| Crystal | System | Method | Remark | Result |
|---|---|---|---|---|
| polar orthorhombic (Pca21) HfO2 with Ti on 6.25% of the cation sites | (111) film at -2% biaxial strain, one quasi-random Hf30Ti2O64 cell, uniform polarization reversal with the polar and spacer layers swapping roles | r2SCAN+rVV10 | not checked against measurements | energy barrier to polarisation reversal, ΔEb 66.2 meV per formula unit; ΔE between final and initial polarization states, E_final − E_initial, with dopants kept on their original sites 0.0 meV per formula unit; Ps along c (ΔP/2) 59.1 μC/cm2; OOP spontaneous polarization 35.3 μC/cm2 |
| non-crystalline In–Ga–Zn oxide with [In]:[Ga]:[Zn] = 1:4:1 | O atom (bonded to 1 In and 2 Ga; 2.94 Å from the defect) at interstitial H (charge -1; as a hydroxyl; nearest metals Ga at 2.4 Å, Ga at 2.7 Å, In at 2.8 Å, In at 3.0 Å and Ga at 3.1 Å) | DFT (r2SCAN) | such values missed their lab check; a learned potential made the glass; metals trap two of the electrons, and in HSE06 such forms are almost never as stable as charge +1 | ¹⁷O QCC (C_Q) -4.46 MHz; quadrupole asymmetry parameter η 0.77 |